With DFT-PBEsol, we obtain for La4Y3AlO12 (P-1) (-1.2% biaxial strain in the (100) plane) an energy difference ΔE with respect to the unstrained lattice of 3.007 meV per atom and an average of the two in-plane principal stresses (tension taken as positive) of -2.757 GPa.
With SevenNet-0 (machine-learned potential), we obtain for Wadsley–Roth WNb12O33 (+1% biaxial (100) strain at constant perpendicular cell length) an energy difference ΔE with respect to the unstrained lattice of 2.890 meV per atom and an average of the two in-plane principal stresses (tension taken as positive) of 3.112 GPa.
Calculations on AsTe (Fm-3m, #225) (+3.6% shear deformation between [001] and [110]) with DFT-PBEsol (remark: doubtful: the k-mesh, or the interpolation on it, may be too coarse) yield an energy difference ΔE with respect to the unstrained lattice of 0.402 meV per atom and a τ of 0.260 GPa.
Calculations on Ga5Pd (I4/mcm, #140) (+6.75% shear deformation between [110] and [001]) with PET-OMAD-S (machine-learned potential) yield an energy difference ΔE with respect to the unstrained lattice of 4.858 meV per atom and a τ of 1.286 GPa.
Calculations on tantalum monoarsenide (I41md, #109) (ε_[100] = +2%, uniaxial) with PET-OMat-S (machine-learned potential) yield an energy difference ΔE with respect to the unstrained lattice of 3.823 meV per atom and a σ (uniaxial, tension positive) of 3.467 GPa.
Calculations on GeSi13 (Cm) (-1.6% uniaxial strain along [010]) with PET-OMAD-S (machine-learned potential) yield an energy difference ΔE with respect to the unstrained lattice of 2.294 meV per atom and a σ (uniaxial, tension positive) of -2.243 GPa.
With DFT-r2SCAN, we obtain for NiPt4Fe5 (P4/mmm, #123) (ε_[001] = -1.5%, uniaxial) (remark: doubtful) an energy difference ΔE with respect to the unstrained lattice of 1.943 meV per atom.
With PET-OMat-S (machine-learned potential), we obtain for Ir4ScMg (F-43m, #216) (ε_[111] = -0.5%, uniaxial) an energy difference ΔE with respect to the unstrained lattice of 0.373 meV per atom and a σ (uniaxial, tension positive) of -1.436 GPa.